Calculations on AlBaGaO<sub>4</sub> (P6<sub>3</sub>) with GGA-PBEsol (remark: doubtful) yield a hole mass (harmonic mean over directions) of 2.316 m_e.

With vdW-DF2, we obtain for Mg<sub>2</sub>S<sub>2</sub>SeZn (Cmc2<sub>1</sub>) a hole mass (harmonic mean over directions) of 0.602 m_e.

Calculations on CoS2O6F2 (P-3) with r2SCAN+rVV10 (remark: doubtful) yield a hole mass (harmonic mean over directions) of 7.175 m_e.

Calculations on SrCaO4 (C2/m) with DFT-LDA yield a hole mass (harmonic mean over directions) of 1.188 m_e.

Calculations on Al<sub>3</sub>Ga<sub>2</sub>InSSe<sub>5</sub> (Cm) with DFT-LDA yield a hole mass (harmonic mean over directions) of 0.341 m_e.

With GGA-PBEsol, we obtain for ClCsF<sub>2</sub> (Pnnm) a hole mass (harmonic mean over directions) of 4.017 m_e, a shear modulus (Hill average) of 3.15 GPa, a Young's modulus (Hill average) of 8.67 GPa, a Poisson's ratio (Hill average) of 0.377 and a longitudinal speed of sound in a polycrystal of 2.204 km/s.

Calculations on FrK<sub>2</sub>NbO<sub>4</sub> (I-42m) with HSE yield a hole mass (harmonic mean over directions) of 2.833 m_e.

Calculations on Na<sub>2</sub>SSe (P6<sub>3</sub>mc) with PBEsol+D3 yield a hole mass (harmonic mean over directions) of 0.639 m_e, a highest zone-centre vibration of the computed cell of 348.8 cm⁻¹ and an energy of mixing from NaSe and NaS in the P63/mmc structure of 9.922 meV/atom.

Calculations on Ba<sub>2</sub>O<sub>5</sub>PbSr (P-42m) with r²SCAN (remark: doubtful) yield a hole mass (harmonic mean over directions) of 1.311 m_e.

Calculations on Na4Y2ScInSe8 (C2/m) with DFT-LDA yield a hole mass (harmonic mean over directions) of 0.278 m_e.

Calculations on BaSr3O8 (Immm) with r2SCAN+D3(BJ) yield a hole mass (harmonic mean over directions) of 2.541 m_e.

Calculations on a 2D form of C<sub>3</sub>NH<sub>5</sub>Br (P-1) (2 layers thick) with r2SCAN+rVV10 yield a hole mass (harmonic mean over directions) of 6.208 m_e.

Calculations on NaMg2InSe4 (I-42m) with r2SCAN+D3(BJ) yield a hole mass (harmonic mean over directions) of 0.639 m_e.

With r²SCAN, we obtain for ZnCd3Ta2N6 (C2/m) a hole mass (harmonic mean over directions) of 0.566 m_e and a highest zone-centre vibration of the computed cell of 689.7 cm⁻¹.

Calculations on CuMgP (P6<sub>3</sub>mc) with AM05 yield a hole mass (harmonic mean over directions) of 0.219 m_e.

Calculations on BiCu<sub>2</sub>F<sub>4</sub>S<sub>2</sub>Sb (Amm2) with GGA-PBEsol yield a hole mass (harmonic mean over directions) of 0.692 m_e and a highest zone-centre vibration of the computed cell of 460.6 cm⁻¹.

Calculations on La<sub>2</sub>O<sub>7</sub>Si<sub>2</sub> (P4<sub>3</sub>2<sub>1</sub>2) with r²SCAN (remark: doubtful) yield a hole mass (harmonic mean over directions) of 2.228 m_e.

Calculations on S<sub>3</sub>SeSiSn<sub>2</sub> (Cm) with HSE yield a hole mass (harmonic mean over directions) of 0.296 m_e.

With r2SCAN+rVV10, we obtain for CdF<sub>4</sub>Ni (Cmmm) (remark: doubtful) a hole mass (harmonic mean over directions) of 9.322 m_e.

Calculations on RhSbSe<sub>4</sub> (C2/m) with N12 yield a hole mass (harmonic mean over directions) of 0.349 m_e.

With r2SCAN+D3(BJ), we obtain for a 2D form of MoSSe (R3m) (4 layers thick) a hole mass (harmonic mean over directions) of 0.786 m_e.

Calculations on AgCuI<sub>4</sub>Mg (I-4) with GGA-PBEsol yield a hole mass (harmonic mean over directions) of 0.673 m_e, a shear modulus (Hill average) of 7.96 GPa, a Young's modulus (Hill average) of 20.73 GPa, a highest zone-centre vibration of the computed cell of 251.5 cm⁻¹, an energy of mixing from MgCu2I4 and MgAg2I4 in the I-42m structure of -0.570 meV/atom and a Poisson's ratio (Hill average) of 0.302.

With r2SCAN+D3(BJ), we obtain for Sn5S2Se8 (C2/m) (remark: doubtful) a hole mass (harmonic mean over directions) of 0.901 m_e.

With vdW-DF, we obtain for Ga<sub>3</sub>La<sub>2</sub>N<sub>6</sub>Y (C2) a hole mass (harmonic mean over directions) of 1.496 m_e.

With optPBE-vdW, we obtain for Sr4PbO6 (R-3c) (remark: doubtful) a hole mass (harmonic mean over directions) of 2.738 m_e.

Calculations on Cd<sub>4</sub>Po<sub>2</sub>SSe (I-4) with r2SCAN-L (remark: doubtful: the gap is so narrow that the bands may be inverted) yield a hole mass (harmonic mean over directions) of 0.070 m_e.

Calculations on BrFFr<sub>3</sub>H (C2/m) with HSE (remark: doubtful) yield a hole mass (harmonic mean over directions) of 7.315 m_e.

Calculations on O<sub>12</sub>Te<sub>3</sub>W (R-3) with GGA-PBEsol yield a hole mass (harmonic mean over directions) of 3.406 m_e, a median energy of the optical transitions of 5.111 eV and an energy of mixing from TeO3 and WO3 in the R-3c structure of 4.811 meV/atom.

Calculations on BrHIY (P-3m1) with DFT-LDA (remark: doubtful: differences from other cells or methods may come from unequal k-meshes, smearings or other settings) yield a hole mass (harmonic mean over directions) of 0.981 m_e.

With r2SCAN+rVV10, we obtain for a 2D form of InS<sub>3</sub>Sc (Cmc2<sub>1</sub>) (2 layers thick) a hole mass (harmonic mean over directions) of 1.242 m_e.

With vdW-DF3-opt2, we obtain for Sr3V2O8 (R-3m) (remark: doubtful) a hole mass (harmonic mean over directions) of 2.179 m_e.

With MVS, we obtain for BGa<sub>2</sub>N<sub>2</sub>P (Imm2) a hole mass (harmonic mean over directions) of 0.356 m_e.